Computed values

Bi2O7Y2 in P2_1 by r2SCAN, an upper bound => polar well depth 74.5 meV per atom, energy barrier for polarization reversal 74.5 meV per atom
kyawthuite (BiO4Sb) by r2SCAN, an upper bound => polar well depth 0.0 meV per atom, energy barrier for polarization reversal 0.0 meV per atom
O8Sr6Zr in Fm-3m by r2SCAN, an upper bound => polar well depth 0.0 meV per atom, energy barrier for polarization reversal 0.0 meV per atom